Compound, System, Method, Hirshfeld charge of Ru in the first product [e], Interatomic distance R(O-H) of the newly created bond in the second product [Å], MBO(O–H) for the new bond in the second product, Hirshfeld atomic charge of O in the second reaction product [e]
gas-phase abstraction Ru(cymene)(tmm) + OH → Ru(cyclo[C(CH(CH2)(CH3))CHCHC(CH3)CHCH])(tmm) + H2O, "cymene: p-cymene, tmm: trimethylenemethane", ωB97X-D3(BJ), 0.34, 0.96, 1.00, -0.33